DFT results

monoclinic HfO2 (P21/c), Nb on Hf's site next to Sr on Hf's site, charge -2, spin 1/2, about C1 symmetry, nucleus: Nb with 7 O at 1.93 to 2.32 Å, part of the defect and with the most spin by HSE06 (remark: transition-metal guests' couplings missed their lab check; the orbital term is left out, and may be large) -> axial ⁹³Nb hyperfine coupling b (A∥ = a + 2b) -102 MHz